- CNb [Fm3̄m, #225], tensile loading in the [111] direction, uniaxial stress state: DFT-r2SCAN Nb-C bond length (most elongated bond of this type) under a tensile strain of 0% 2.241 Å, Nb-C bond length (most elongated bond of this type) under a tensile strain of 1% 2.245 Å, Nb-C bond length (most elongated bond of this type) under a tensile strain of 2.5% 2.251 Å, Nb-C bond length (most elongated bond of this type) under a tensile strain of 5% 2.262 Å, Nb-C bond length (most elongated bond of this type) under a tensile strain of 7.5% 2.274 Å, Nb-C bond length (most elongated bond of this type) under a tensile strain of 10% 2.287 Å